Computed values

According to phonons alone in PBEsol, at 300 K, SrLaCd2Ge2 (#164) has an electronic mean free path ℓ at T = 300 K of 3.2 nm.

At the phonons alone in PBEsol, at 300 K level, Ca2YPbH4 (#123) shows an electronic mean free path ℓ at T = 300 K of 10.1 nm.

According to phonons alone in PBEsol, at 300 K, RhPtBe2 (#225) has an electronic mean free path ℓ at T = 300 K of 37.6 nm.

At the phonons alone in PBEsol, at 300 K level, KGaAl (P4/nmm) shows an electronic mean free path ℓ at T = 300 K of 4.4 nm.

According to phonons alone in PBEsol, at 300 K, ZnAl (#129) has an electronic mean free path ℓ at T = 300 K of 18.2 nm.

According to phonons alone in PBEsol, at 300 K, Li2PdGa (#216) has an electronic mean free path ℓ at T = 300 K of 10.2 nm.

At the phonons alone in PBEsol, at 300 K level, Heusler YCu2In shows an electronic mean free path ℓ at T = 300 K of 9.4 nm.

According to phonons alone in PBEsol, at 300 K, LiBaAuSbAs (P4/nmm) has an electronic mean free path ℓ at T = 300 K of 8.7 nm.

At the phonons alone in PBEsol, at 300 K level, W2Ir3Zn (#187) shows an electronic mean free path ℓ at T = 300 K of 10.2 nm.

According to phonons alone in PBEsol, at 300 K, NiAs-type TiAs has an electronic mean free path ℓ at T = 300 K of 3.7 nm.

At the phonons alone in r²SCAN, at 300 K level, IrAl3 (#194) shows an electronic mean free path ℓ at T = 300 K of 20.2 nm.

At the phonons alone in PBEsol, at 300 K level, Ni2TiIn (Fm-3m) shows an electronic mean free path ℓ at T = 300 K of 2.0 nm.

At the phonons alone in PBEsol, at 300 K level, SrPt3P (P4/nmm) shows an electronic mean free path ℓ at T = 300 K of 4.0 nm.

According to phonons alone in PBEsol, at 300 K, Sr2Zn2Br (P63/mmc) has an electronic mean free path ℓ at T = 300 K of 8.1 nm.

According to phonons alone in PBEsol, at 300 K, TiTa2B4 (#71) has an electronic mean free path ℓ at T = 300 K of 20.8 nm.

At the phonons alone in PBEsol, at 300 K level, Y2CuGa3 (P3m1) shows an electronic mean free path ℓ at T = 300 K of 12.9 nm.

According to phonons alone in PBEsol, at 300 K, TiTa2NbB4 (#25) has an electronic mean free path ℓ at T = 300 K of 15.3 nm.

According to phonons alone in PBEsol, at 300 K, Cu3TiTe2S2 (#35) has an electronic mean free path ℓ at T = 300 K of 3.5 nm.

At the phonons alone in PBEsol, at 300 K level, KHgBi (#216) shows an electronic mean free path ℓ at T = 300 K of 13.9 nm.

At the phonons alone in PBEsol, at 300 K level, Li2RhF (#166) shows an electronic mean free path ℓ at T = 300 K of 9.9 nm.

According to phonons alone in PBEsol, at 300 K, LiRhIn2 (Fm-3m) has an electronic mean free path ℓ at T = 300 K of 11.5 nm.

At the phonons alone in PBEsol, at 300 K level, ThRh2Ge2 (#139) shows an electronic mean free path ℓ at T = 300 K of 5.9 nm.

According to phonons alone in PBEsol, at 300 K, L12 YAl3 has an electronic mean free path ℓ at T = 300 K of 17.9 nm.

According to phonons alone in PBEsol, at 300 K, NiIrBe2 (#225) has an electronic mean free path ℓ at T = 300 K of 27.9 nm.